Computed values

We ran scalar-relativistic LDA on a pair of neutral Nb and La atoms in vacuum (lowest state found, E(AB) − E(A) − E(B)) (remark: not checked against measurements) and found that its interaction energy at a separation of 0.35 Å is 8680.1 eV, its interaction energy at a separation of 0.4 Å is 5964.9 eV, its interaction energy at a separation of 0.45 Å is 4285.5 eV, its interaction energy at a separation of 0.5 Å is 3169.8 eV, its interaction energy at a separation of 0.6 Å is 1799.3 eV and its interaction energy at a separation of 0.7 Å is 1035.3 eV. When gaseous MeNH2 (name: methylamine) is calculated with r2SCAN-D4//ωB97X-D3(BJ), the adiabatic ionisation energy is 8.69 eV. When the aqueous cleavage of the Si-H bond of Si(SiH3)(CH3)(OH)-H (a cluster model of silicon with carbon) by HF2⁻ (associative pathway, 3 additional explicit waters, etchant concentration 1 mol/L) is calculated with DLPNO-CCSD(T)/CBS//B3LYP-D4 plus ωB97M-V/SMD solvation (remark: this method missed its lab check), the largest free energy barrier at 25 °C measured from the reactants or any preceding minimum is 66.1 kJ mol⁻¹ and the common logarithm of the transition-state theory (TST) rate per bond per second in 1 molar etchant at 25 °C is 1.2. We ran RPBE//rev-vdW-DF2 on COOH adsorbed on Al-terminated Al3Ti(110) (remark: the same calculation in rev-vdW-DF2 missed its lab check) and found that its formation energy relative to H2O(g), CH4(g) and H2(g) is 2.04 eV.